First-principles data

## BaKP (F-43m)
PET-MAD-S 1.6 (machine-learned potential) results
remark: without LO-TO splitting
ω_max(Γ): 182 1/cm